{"compound": "BiSbTe₃", "system": "atomically thin sheet", "method": "PBE+D3(BJ)", "ΔEf [eV per atom]": -0.08}